Computed values

ordered Sn0.2Ge0.1Si0.7 (Imm2, orthorhombic); r2SCAN meta-GGA; shear modulus (Hill average): 54.47 GPa; Young's modulus (Hill average): 133.1 GPa; Poisson's ratio (Hill average): 0.222; Vickers hardness (empirical estimate): 8.225 GPa; longitudinal speed of sound in a polycrystal: 6.448 km/s